Calculated properties

ωB97M-V without VV10//ωB97X-D3(BJ) gives gaseous RhH2Cl (name: chlorodihydridorhodium) (remark: a species has a lower, rearranged form) a dipole moment of 3.77 D. HISS predicts that a Si vacancy with added 2 H near the interface of SiO2 on Si(001) (model 3) (z = 3.4 Å into Si, with z = 0 at interface 1) (remark: one site in one model; a nearby site is lower; a lower state of another sort isn't counted; includes a wider rearrangement of the stack; not checked against measurements) has a total energy gain from adding 2 free H atoms, charge state 0 throughout of 6.08 eV, a binding energy (positive if bound) relative to 2 free H atoms (Fermi level at the VBM of Si) of 6.34 eV and a binding energy (positive if bound) relative to 2 free H atoms (Fermi level at mid-gap of Si) of 6.08 eV. ωB97M(2)//PBE0-D3(BJ) gives the gas-phase reaction InMe2Ph → InMe2 + Ph (remark: not checked against measurements) a BDE at 298 K of 318.9 kJ mol⁻¹. r²SCAN+rVV10 predicts that hexafluoroacetylacetone (enol) adsorbed on Mo(110), with half a layer of O in threefold hollows (2×1) (molecular adsorbate, areal density 0.89 nm⁻²) (remark: not checked against measurements; at best metastable, as a reacted form is lower in r2SCAN+rVV10) has a binding energy to the surface (negative if bound) of -1.60 eV.